Simulation summary

Compound  Symmetry  System  Method  Electron affinity (EA) [eV]
KO12PS2Sb2  P-1  (001) face, outermost layer O, subsurface S, 2 O, O and K, from the bulk band edges  r2SCAN  3.8
BaSn3O4  P-62c  (21-30) surface, ending in Sn over Sn, 2 O (out of Sn2O2), BaO (out of BaSnO), BaO, Sn, Sn, SnO2 (out of Sn2O2) and 2 O, from the bulk band edges  r2SCAN  2.7
P4RuSi4  P1  (101) face, outermost layer a half-occupied layer of P, subsurface P and Si, from the bulk band edges  r2SCAN  4.1
Ca3IrO6Sr  C2  (010) face, outermost layer 2 Sr, subsurface 2 O, from the bulk band edges  HSE06  1.4
Bi3O7V  P-1  (001) face, outermost layer Bi, subsurface O, from the bulk band edges  r2SCAN  3.2
AlAuMg2Se4  I-42m  (001) face, outermost layer a half-occupied layer of Mg, subsurface 2 Se, from the bulk band edges  r²SCAN+rVV10  5.0
double perovskite Ba2NbO6Sc  Fm-3m  (111) face, outermost layer a half-occupied layer of Sc, subsurface BaO3, from the bulk band edges  HSE06  -0.1
In2MoO6  P4_2/mnm  (100) face, outermost layer O, subsurface 2 O, from the bulk band edges  HSE06  6.3
Ir3Si7  Im-3m  (110) face, outermost layer IrSi, subsurface Si, from the bulk band edges  r2SCAN  4.4
Sr2CoWO6  P21/c  (10-1) surface, ending in O over O and O, from the bulk band edges  HSE06  3.0
Ag2Ga2Se3Te  C2  (001) face, outermost layer Se, subsurface Ga, from the bulk band edges  HSE06  4.6
Al7S10  R32  (11-20) face, outermost layer 2 S, subsurface 2 Al, from the bulk band edges  HSE06  3.7
AuIn5Te8  C2  (001) face, outermost layer Te, subsurface AuIn, from the bulk band edges  r²SCAN+rVV10  5.0
Al2BiSb  I-42d  (101) face, outermost layer a half-occupied layer of Al, subsurface Bi, from the bulk band edges  HSE06  3.7
BiAsSe3  R3m  (0001) surface, ending in Se over Bi, from the bulk band edges  r²SCAN+rVV10  5.0
magnetoplumbite-type strontium hexaaluminate  -  (10-10) face, outermost layer Sr (out of SrAl6O2), subsurface O, a half-occupied layer of O, Al6O2 (out of SrAl6O2) and 2 O, from the bulk band edges  r2SCAN  0.8
C6H8Ag2N4O6S  P-1  (11-1) surface, ending in H (out of HO2) over CNO, 2 H, 2 O (out of HO2) and AgH, from the bulk band edges  HSE06  4.2
CsF4V  P2/c  (10-1) face, outermost layer 3 F, subsurface 2 V, from the bulk band edges  r²SCAN+U  4.5
Ba5Bi2O10  Cc  (001) face, outermost layer a half-occupied layer of O, subsurface Ba and 2 O, from the bulk band edges  HSE06  1.0
AlI4Tl  P2_1/c  (010) face, outermost layer I (out of AlI2), subsurface I, AlI (out of AlI2) and I, from the bulk band edges  HSE06  2.7
Cd2GeP4Sn  I-4  (101) face, outermost layer a half-occupied layer of P, subsurface Cd, P and Sn, from the bulk band edges  HSE06  3.6
ordered Mg0.5Hg0.5Se  R3m  (01-18) face, outermost layer MgSe (out of MgHgSe2), subsurface MgHgSe2, from the bulk band edges  HSE06  5.2
calcium carbide (CaC2)  I4/mmm  (310) face, outermost layer CaC2, subsurface CaC2, from the bulk band edges  HSE06  3.4
CrGaO6Te  P4_2nm  (101) face, outermost layer O, subsurface Cr, from the bulk band edges  HSE06  3.7
AsBO3Sr3  P6_3/mmc  (10-13) face, outermost layer a half-occupied layer of As, subsurface SrO3, from the bulk band edges  r2SCAN  1.6
AgAuF5  P-1  (01-1) surface, ending in F over F and AgAuF, from the bulk band edges  HSE06  6.8
F6MgNb  C2/m  (021) face, outermost layer a half-occupied layer of F, subsurface a half-occupied layer of Mg, F, a half-occupied layer of F and Nb, from the bulk band edges  r2SCAN  4.7
FeC6H2O4N2·2H2O  P-1  (100) face, outermost layer H (out of H2O), subsurface HO (out of H2O) and O, from the bulk band edges  HSE06  3.8
nickel dioxide (NiO2)  R-3m  (0001) face, outermost layer O, subsurface Ni, from the bulk band edges  r²SCAN+U+rVV10  7.2
BaN10Si7  Pc  (010) face, outermost layer N, subsurface Ba, 2 Si and 2 N, from the bulk band edges  r2SCAN  0.4
potassium tetrafluoroberyllate (K2BeF4)  Pnma  (100) face, outermost layer KF, subsurface K, from the bulk band edges  HSE06  -0.5
CuFe2InSe4  I-42m  (112) face, outermost layer 3 Se, subsurface Se, from the bulk band edges  r2SCAN  5.2